Calculated properties

Calculations on an N vacancy in a stack of monoclinic HfO2(010) between TiN(001) electrodes with 3.7 more O per nm² (4.2 Å into the electrode, measured from interface 1, bonded to 6×Ti, 9.4×10¹³/cm²) with r2SCAN meta-GGA (remark: one site in one model) yield a shortest distance across the vacancy, Ti-Ti of 2.97 Å. With r2SCAN meta-GGA, we obtain for an N vacancy in a TiN(001)/amorphous Ta<sub>2</sub>O<sub>5</sub>/TiN(001) stack (4.2 Å into the electrode, measured from interface 1, bonded to 6×Ti, 8.6×10¹³/cm²) (remark: one site in one model) a shortest distance across the vacancy, Ti-Ti of 3.08 Å.